DFT results

## Zr6C3O2 (C2/m), nitrogen in an interstitial position
r2SCAN results
remark: with the framework broken
E_bind (single N interstitial): 3.37 eV

## Y3AlC (221) surface (Pm-3m)
r2SCAN+rVV10 results
surface energy per unit area: 1.6 J m-2

## Cr2SiO8 (P-3)
r2SCAN+rVV10 results
volume: 12 Å³ per atom

## Cs3Ag3Bi2 (R-3m)
r2SCAN results
net magnetic moment μ: 0.0 μ_B/atom

## InGa15Te8Se32 (I-4)
HSEsol results
ΔH_f: -0.5 eV/atom

## vanadium monosulfide (P63/mmc), bands: r2scan, kelvin: 600
r2SCAN+DMFT on the frontier bands at 600 K, paramagnetic results
long-lived local moment along one axis from paramagnetic DMFT on the frontier bands: 2.8 μ_B

## L21 Ni2HfAl (110) surface, no spin
r2SCAN results
surface energy per unit area: 1.9 J m-2

## MgGaAlO4 (P4122), native gallium interstitial
the study of a defect (r2SCAN, against HSE06's band edges) results
defect formation enthalpy at mid-gap E_F under the growth conditions most favourable to the defect: 3.44 eV
ΔE_f of the interstitial (E_F at mid-gap, μ of the pure element): 3.44 eV

## silicon arsenide (0001) surface (P63/mmc)
r2SCAN+rVV10 results
surface energy per unit area: 0.1 J m-2

## Sr2YCu2NbO8 (P4/mmm)
r2SCAN+U results
shear elastic modulus: 78 GPa
modulus of elasticity: 199 GPa

## Bi3InS6 (0001) surface (R3m)
r2SCAN results
surface energy per unit area: 0.0 J m-2

## 2H-TaS2 (P63/mmc)
r2SCAN+D4 results
theoretical electronic band gap: 0.0 eV